InF3(01-12) surface, ligand transfer F* + Hacac → acac* + HF, which hands acac to a top In atom (originally bonded to 6 F), 1.17 nm² cell | transition-state theory on HSE06-D3(BJ)//r2SCAN+rVV10 (remark: r2SCAN+rVV10 missed its lab check on barriers; the barrier may be largely the molecule's release from another site; the products lie above the transition state) | common logarithm of the elementary-step rate constant in s⁻¹ at 150 °C, referenced to the adsorbed state 6.0 | common logarithm of the elementary-step rate constant in s⁻¹ at 250 °C, referenced to the adsorbed state 7.4 | common logarithm of the elementary-step rate constant in s⁻¹ at 350 °C, referenced to the adsorbed state 8.4
Si-terminated C49-TiSi2(021) slab (cell edges a < c < b) with adsorbed C2 | rev-vdW-DF2 | total net Bader charge summed over the adsorbate atoms -2.83 e | work function shift on adsorption at 1 adsorbate per 1.36 nm² 0.06 eV | upper end of the adsorbate's harmonic vibrational spectrum 1074 cm-1
otherwise hydrogen-terminated Si(110) surface, reaction Si3H8(g) → Si2H5* + SiH3* (dissociative adsorption) at two bonded surface atoms (bare Si and bare Si), 1.25 nm² cell | transition-state theory on HSE06-D3(BJ)//r2SCAN+rVV10 with a ωB97M-V cluster correction (remark: r2SCAN+rVV10 missed its lab check on barriers; a lower path may exist) | log10(rate/s⁻¹) per free site from the gas at 1 Torr, 400 °C 0.8 | log10(rate/s⁻¹) per free site from the gas at 1 Torr, 600 °C 0.7 | log10(rate/s⁻¹) per free site from the gas at 1 Torr, 800 °C 0.7 | log10(rate/s⁻¹) per free site from the gas at 1 Torr, 1000 °C 0.7 | log k (base 10, s⁻¹) referenced to the adsorbed state, T = 400 °C 8.2 | log k (base 10, s⁻¹) referenced to the adsorbed state, T = 600 °C 9.1
an isolated pair of neutral Se and Cd atoms, lowest electronic state found, relative to the separate atoms | scalar-relativistic MP2 (remark: not checked against measurements) | interaction potential at an internuclear distance of 1.4 Å 28.25 eV | interaction potential at an internuclear distance of 1.5 Å 17.68 eV | interaction potential at an internuclear distance of 1.6 Å 10.76 eV | interaction potential at an internuclear distance of 1.8 Å 3.269 eV | interaction potential at an internuclear distance of 2 Å 0.229 eV | interaction potential at an internuclear distance of 2.2 Å -0.769 eV
hydrogenated amorphous silicon carbon nitride (SiCN:H) with 39 at.% H (model composition Si36N22C28H54), reaction Si-H + CH3OH → Si-OCH3 + H2 of one molecule with one Si-H bond, at one 1.49 Å bond picked for a low transition state, with the attacked Si bonded to 1 H, 2 N and 1 C, and the leaving H to 1 Si | PBE0-D3(BJ) on r2SCAN+rVV10 geometries (remark: not checked against measurements; the glass is a bond-switching model) | pre-reaction complex (PRC) formation energy from the free gas molecule and the empty glass host -0.57 eV
gas-phase reaction Zr(OMe)3(OtBu) → Zr(OMe)2(OtBu) + OMe | PBE0-D3(BJ) (remark: not checked against measurements) | ΔH_diss(298 K) of the bond 447.9 kJ/mol | entropy of reaction at 298 K and 1 bar 182 J/(mol K)
Cu(hfac)2 adsorbed on Al-terminated θ-CuAl2(001) precovered with 3.8 C2H5 per nm², 1.83 nm² cell, hfac: hexafluoroacetylacetonate | r2SCAN+rVV10//rev-vdW-DF2 (remark: the same calculation in rev-vdW-DF2 missed its lab check on clean surfaces; the surface itself rearranges; it may split as it lands) | adsorption energy penalty vs. the clean surface (positive = weaker binding) 1.49 eV
reaction Ti(CH3)2Cp2(g) + 3 [Al(CH3)2Cl]2(g) + 13/2 H2(g) → Al3Ti(s) + 3 Al(CH3)Cl2(g) + 2 CpH(g) + 11 CH4(g) | r2SCAN+rVV10//rev-vdW-DF2 (remark: this method missed its lab check, putting depositions too far uphill) | ZPE-uncorrected reaction energy (electronic energies only) -2.66 eV | Gibbs free energy change at 200 °C for gaseous reactants and products each at 1 bar -5.39 eV | Gibbs free energy change at 300 °C for gaseous reactants and products each at 1 bar -6.11 eV | Gibbs free energy change at 400 °C for gaseous reactants and products each at 1 bar -6.78 eV
the gas-phase dissociative ionization e⁻ + CoCp(CO)2 → CoCp(CO) + CO⁺ + 2 e⁻ | B2GP-PLYP-D3(BJ)//ωB97X-D3(BJ) (remark: not checked against measurements; the double hybrid and the other functionals disagree) | 0 K thermochemical threshold energy 16.60 eV
gas-phase dissociative electron attachment e⁻ + Sc(OMe)3 → Sc(OMe)2⁻ + OCH3 | ωB97M-V//ωB97X-D3(BJ) (remark: not checked against measurements) | 0 K thermochemical threshold energy 4.16 eV
AlSb (F-43m), Ge on Sb's site, charge -1, no free-carrier scattering, 1e20 defects/cm³ | r2SCAN + T-matrix and Boltzmann transport (remark: this method missed its lab check on dopants that give free carriers; the defect's scattering is probably a little low) | average rate of phonon scattering by defects at 0.5 THz 0.012 ns⁻¹ | average rate of phonon scattering by defects at 1 THz 0.24 ns⁻¹ | average rate of phonon scattering by defects at 1.5 THz 1.9 ns⁻¹ | average rate of phonon scattering by defects at 2 THz 8.6 ns⁻¹ | average rate of phonon scattering by defects at 3 THz 24 ns⁻¹
a-In–Ga–Zn–O with cation ratio In:Ga:Zn = 1:3:2, O atom (bonded to 1 In, 1 Ga and 2 Zn; 2.96 Å from the defect) at an O vacancy holding two H (charge +2; as one H on metal and a hydroxyl; the missing O was bonded to 2 Ga and 1 Zn; nearest metals Ga at 1.7 Å, Zn at 1.9 Å, Ga at 2.5 Å, Ga at 3.1 Å and In at 3.5 Å) | r²SCAN (remark: such values missed their lab check; a learned potential made the glass) | ¹⁷O C_Q -4.40 MHz | EFG asymmetry parameter η 0.84
HfMoGe (Pnma, orthorhombic), r2SCAN structure, axes b < a < c | r2SCAN with spin–orbit coupling | average Fermi velocity 4.18 ×10⁵ m/s
the aqueous half-reaction [VF(H2O)5]²⁺ + e⁻ ⇌ [VF(H2O)5]⁺ | ωB97M-V/SMD//B3LYP-D4 with no outer waters and a literature proton hydration energy (remark: this method missed its lab check; the method's mean absolute error on like measurements is 0.49 V) | standard reduction potential vs. SHE 0.00 V
CH2OH on EtCp-precovered Ru(0001) (1.9 EtCp/nm²), 1.59 nm² cell | rev-vdW-DF2 (remark: this method missed its lab check on clean surfaces; the clean surface's cell may differ in width) | adsorption energy penalty vs. the clean surface (positive = weaker binding) 0.14 eV
amorphous InGaZnO4 of low density (4.75 g/cm³), Zn atom (bonded to 4 O; 2.35 Å from the defect) at interstitial H (charge +1; as a hydroxyl; nearest metals Ga at 2.2 Å, Zn at 2.3 Å, Zn at 2.4 Å, In at 3.1 Å and Ga at 3.1 Å) | LAK on r2SCAN geometries (remark: such values missed their lab check; a learned potential made the glass; includes a lasting rearrangement of the glass) | ⁶⁷Zn quadrupolar coupling constant C_Q 12.2 MHz
reactant complex of the gas-phase ligand exchange CoCp(CO)2 + AlH3 → CoH(CO)2 + AlH2Cp, singlet | ωB97X-D3(BJ) | Co–C distance (bond broken in the reaction) 2.05 angstrom | Mayer bond order of the Co–C bond broken in the reaction 2.34 | Al–H distance (bond broken in the reaction) 1.60 angstrom | Mayer bond order of the Al–H bond broken in the reaction 0.92 | r_Co–H (bond formed during the reaction) 3.30 angstrom | Mayer bond order of the Co–H bond formed in the reaction 0.03
unsupported 5-cation-layer Hf0.5Zr0.5O2 (101) slab cleaved from the tetragonal P42/nmc phase, indexed on a 3.6 × 3.6 × 5.2 Å cell, Hf and Zr in alternate planes, with 2 × (O replaced by 2 F) on each face per 45 Å² cell | r2SCAN+rVV10 (remark: not checked against measurements) | interlayer separation Δz between cation planes 1 and 2 (plane 1 on the higher-vacuum-level side) 3.033 angstrom | interlayer separation Δz between cation planes 2 and 3 (plane 1 on the higher-vacuum-level side) 2.982 angstrom | interlayer separation Δz between cation planes 3 and 4 (plane 1 on the higher-vacuum-level side) 2.979 angstrom | interlayer separation Δz between cation planes 4 and 5 (plane 1 on the higher-vacuum-level side) 3.018 angstrom
bare TiN(100), bis(cyclopentadienyl)ruthenium adsorbed on a full inhibitor layer of acetic acid (bound by AcOH → C2H3O2* + ½ H2; 5.6 per nm²), less one molecule per cell,, 1.78 nm² cell, gas at 10 Pa | transition-state theory on optB88-vdW//r2SCAN+rVV10 (remark: not checked against measurements; with estimated vibrations) | log10 of the equilibrium fractional coverage of the molecular (non-dissociated) precursor state at 250 °C, ignoring its reactions -1.4
substitutional F on the O site in amorphous In-Ga-O (In:Ga = 1:2), at an O site originally bonded to Ga at 1.90 Å, Ga at 1.90 Å, Ga at 1.97 Å, In at 2.54 Å, Fermi level at the conduction band minimum, against ½F2 and ½O2 | DD-PBE0 (remark: a learned potential made the glass; not checked against measurements; one site in one model) | formation energy in charge state +1 0.49 eV
iridium (Ir) (Fm-3m, cubic), suspended (110)-oriented film, 0.95 nm in thickness,, 7 atomic layers, 300 K, current along [001] | r²SCAN (remark: not checked against measurements) | width-normalized ballistic conductance 16.7 G₀/nm | area-normalized ballistic conductance 1.36 ×10¹⁵ S/m² | ratio of ballistic conductance per cross-sectional area to that of the bulk 0.671 | conductivity relative to bulk at the same constant relaxation time 0.351
NH3 on the bare platinum (111) surface, coverage 0.94 per nm², intact | rev-vdW-DF2 (remark: the same calculation in r2SCAN+rVV10 missed its lab check) | binding energy to the surface (negative if bound) -1.16 eV
the gas-phase ligand exchange Ta((CH3)3CN)(N(CH3)2)3 + AlH3 → TaH((CH3)3CN)(N(CH3)2)2 + AlH2(N(CH3)2) | transition-state theory with Eckart tunneling on PW6B95-D3(BJ)//ωB97X-D3(BJ) (remark: not checked against measurements; in ωB97M-V at 300 °C it's limited by collisions, so only an upper bound; overstated, as the saddle lies below the reactants; the pair may be trapped as a complex) | common logarithm of the high-pressure limiting rate coefficient in cm³ molecule⁻¹ s⁻¹ at 100 °C -9.4 | common logarithm of the high-pressure limiting rate coefficient in cm³ molecule⁻¹ s⁻¹ at 200 °C -9.3 | common logarithm of the high-pressure limiting rate coefficient in cm³ molecule⁻¹ s⁻¹ at 300 °C -9.3 | common logarithm of the high-pressure limiting rate coefficient in cm³ molecule⁻¹ s⁻¹ at 400 °C -9.3
the gas-phase dissociative ionization e⁻ + SiF2(SMe) → SiF(SMe) + F⁺ + 2 e⁻ | CCSD(T)//ωB97X-D3(BJ) (remark: not checked against measurements) | 0 K thermochemical threshold energy 21.93 eV